Computed values

Compound & Symmetry & Theory & Remark & Result \\
\hline
LaPt4Sn & F-43m & r2SCAN & - & optical dielectric constant (real part, 633 nm) 13; imaginary permittivity ε″ at 633 nm 25 \\
SrPtBi3 & Pmn21 & r2SCAN+rVV10 & - & average interband dielectric loss factor ε″ over the 800–2500 nm band 32 \\
double perovskite Sr2FeNbO6 & I4/m & r2SCAN+U & - & splitting between the top valence band and the next same-spin band 0.00 eV \\
Sr3As4S9 & Pna2_1 & r2SCAN & - & first-neighbor distance r(As–S) 2.17 Å; first-neighbor distance r(Sr–S) 3.01 Å \\
HfPt2Cu & P4/mmm & r2SCAN & - & absolute value of the nuclear quadrupole coupling constant of copper 28.6 MHz; position of the highest-frequency peak in the copper NQR spectrum 14.3 MHz \\
SrGa4Sn4 & P4_2/nmc & r2SCAN & - & nearest-neighbour spacing d(Ga–Ga) 2.61 Å; first-neighbor distance r(Ga–Sn) 2.93 Å; first-neighbor distance r(Sr–Ga) 3.41 Å \\
SrPaUS6 & P-31c & r2SCAN+rVV10 & - & electron band mass 15.00 m_0 \\
AgZnAl & P3m1 & r2SCAN & - & atomic volume 15.8 Å^3/atom \\
C5H2N2O6U & C2/c & r2SCAN+rVV10 & - & 2p-projected electron count per O site in the occupied bands 4.5; occupied O 2p band center relative to the valence band maximum -2.86 eV; 2p-projected electron count per N site in the occupied bands 3.6; occupied N 2p band center relative to the valence band maximum -4.71 eV; 1s-projected electron count per H site in the occupied bands 0.6; occupied H 1s band center relative to the valence band maximum -7.05 eV \\
Zr3N2 & Immm & r2SCAN & - & principal component of the electric field gradient at the nitrogen site -0.63 ×10²¹ V/m²; η of the EFG at N 0.79; absolute value of the nuclear quadrupole coupling constant of nitrogen 0.312 MHz; position of the highest-frequency peak in the nitrogen NQR spectrum 0.295 MHz \\
C2H12ClNNa2O8P2 & P2_1/m & r2SCAN+rVV10 & - & linear pressure coefficient of E_g 91.8 meV/GPa; computed dE_g/d ln V -2.71 eV; computed rate of change of the minimum vertical gap with the natural logarithm of volume -2.71 eV; bulk modulus (K) 29.5 GPa \\
spinel ZnIn2O4 & Fd-3m & r2SCAN & - & 3d-projected electron count per Zn site in the occupied bands 9.9; occupied Zn 3d band center relative to the valence band maximum -4.01 eV; 5s-projected electron count per In site in the occupied bands 0.5; occupied In 5s band center relative to the valence band maximum -4.35 eV; 5p-projected electron count per In site in the occupied bands 0.7; occupied In 5p band center relative to the valence band maximum -2.80 eV \\
CaYAuSe3 & P2_1/m & r2SCAN & - & mean atoms-in-molecules (AIM) basin volume for Ca 14.3 Å3; mean atoms-in-molecules (AIM) basin volume for Y 14.8 Å3; mean atoms-in-molecules (AIM) basin volume for Au 22.4 Å3; mean atoms-in-molecules (AIM) basin volume for Se 32.2 Å3 \\
MgAg8Al2 & C2/m & r2SCAN & - & 11 component of the elastic stiffness tensor in Voigt notation 152 GPa; 12 component of the elastic stiffness tensor in Voigt notation 94.6 GPa; 13 component of the elastic stiffness tensor in Voigt notation 54.6 GPa; 22 component of the elastic stiffness tensor in Voigt notation 119 GPa; 23 component of the elastic stiffness tensor in Voigt notation 91.7 GPa; 33 component of the elastic stiffness tensor in Voigt notation 156 GPa \\
LiSr2BiS4 & Imma & r2SCAN shifted to the HSE06 gap & - & refractive index along the a axis at 589 nm 2.72; refractive index along the b axis at 589 nm 2.65; refractive index along the c axis at 589 nm 2.79 \\
ZrFePt6 & P4/mmm & r2SCAN & metallic, and in good metals electrons carry most of the heat & Pugh's ratio B/G 2.50; speed of longitudinal sound waves 4.60 km s⁻¹; shear wave velocity 2.35 km s⁻¹; average sound velocity 2.63 km s⁻¹; Debye temp. 314 K; amorphous limit of the lattice thermal conductivity 0.83 W/(m K) \\